First-principles data

Formula	Space group	System	Method	Remark	Result
Al3Pt2	P-3m1	neutral V(Pt) defect, Pt-rich	DFT-r2SCAN	-	formation energy 3.35 eV
BiO4Ta	Pnna	V(O) defect, Wyckoff position 8e at (0.14, 0.7, 0.01)	DD-RSH-CAM	further charges may be stable	transition level above valence band (+2/-2) 4.04 eV; transition level below conduction band (+2/-2) 1.18 eV
AgMnO4	P21/c	W(Mn) defect	r2SCAN with HSE06 band edges	-	unpaired electrons (charge 0) 1; unpaired electrons (charge -1) 0.00
Hf3TiO8	P-1	(010) surface, ending in 2 O over O, from the bulk band edges	DFT-r2SCAN	-	electron affinity 4.40 eV
IrLa2Rh3	R-3m	(10-11) surface, terminated by half a plane of Rh, with La beneath	DFT-r2SCAN	-	work function 2.68 eV
ordered ZnSn0.5Ge0.5N2	I-4	(001) surface, terminated by Zn (out of ZnSn), with 2 N beneath, from the bulk band edges	DFT-HSE06	-	electron affinity 3.16 eV
O6Pt2Sr3	C2/c	(010) surface, Sr2O2-terminated, with Sr beneath	DFT-r2SCAN	-	empty surface states below conduction bottom 0.23 eV; tensile surface stress averaged over directions 2.5 N/m
ordered GaAs0.75P0.25	P-43m	As(Ga) defect	r2SCAN with HSE06 band edges	further charges may be stable	unpaired electrons (charge +2) 0.00; unpaired electrons (charge +1) 1; unpaired electrons (charge 0) 0.00
sapphire (Al2O3)	-	N(O)–Zr(Al)	PBE0	-	transition level above valence band (+2/+1) 1.48 eV; transition level above valence band (+1/0) 2.51 eV; transition level above valence band (0/-1) 7.29 eV; transition level above valence band (-1/-2) 8.48 eV
wurtzite-kesterite Cu2S4SiZn	-	Zn(Cu) defect, lattice site 2a (0.25 0.33 0.75), growth environment most favourable for its incorporation	r2SCAN with HSE06 band edges	further charges may be stable	formation energy with Fermi level in mid gap 0.90 eV
hexagonal NiTe	-	(10-10) surface, Te-terminated, with 2 Ni beneath	DFT-r2SCAN	-	surface energy 0.48 J/m²
BaGeS4Si	P21/m	V(Ba) defect	DFT-HSE06	-	transition level above valence band (0/-2) 1.54 eV; transition level below conduction band (0/-2) 1.86 eV
ordered SiSe0.5S1.5	Cm	P(Si) defect, at the chemical potential limit most favorable to the defect	r2SCAN+rVV10 with HSE06 band edges	-	formation energy with Fermi level in mid gap 1.32 eV
Ga2MnS4	I-4	(102) surface, S-terminated, with MnGa2S3 beneath, from the bulk band edges	DFT-r2SCAN	-	ionization energy 6.50 eV
chalcopyrite AlCuSe2	-	-	DFT-r2SCAN	-	nearest neighbours (Al–Se) 2.40 Å; nearest neighbours (Cu–Se) 2.42 Å
ferroelectric KDP (H2KO4P)	-	(010) surface, H-terminated, with O and O beneath, from the bulk band edges	DFT-HSE06	-	ionization energy 7.77 eV
C14H16CuN6S2	Cmc21	(010) surface, N-terminated, with 2 H beneath	r2SCAN+rVV10	-	surface energy 0.14 J/m²
Bi2Mg4O9	P-3c1	(01-11) surface, O-terminated, with Mg and O beneath	DFT-r2SCAN	-	tensile surface stress averaged over directions -0.1 N/m
H5MnRb3	I4/mcm	(110) surface, Rb-terminated, with 2 H beneath, from the bulk band edges	DFT-HSE06	-	electron affinity 0.07 eV
HfCuGe2	P4/nmm	(001) surface, ending in 2 Ge over Hf	DFT-r2SCAN	-	work function 5.10 eV
CCo2RuSc	P4/mmm	(100) surface, CoRuC-terminated, with ScCo beneath and, on the other side, ScCo-terminated, with CoRuC beneath	DFT-r2SCAN	-	mean surface energy 2.24 J/m²; mean tensile surface stress averaged over directions 2.8 N/m
RuO2	Pa-3	neutral O vacancy, O-rich	DFT-r2SCAN	-	formation energy 3.77 eV
Ba3Lu4O9	R3	F on O's site, site 9b at 0.0 0.54 0.58	r2SCAN with HSE06 band edges	-	emission width at 300 K (hole capture at charge 0) 0.50 eV
m-HfO2	-	Lu(Hf)–N(O)	PBE0	the host may rearrange around Lu_Hf–N_O(+2); the host may rearrange around Lu_Hf–N_O(+1)	transition level above valence band (+2/+1) 2.01 eV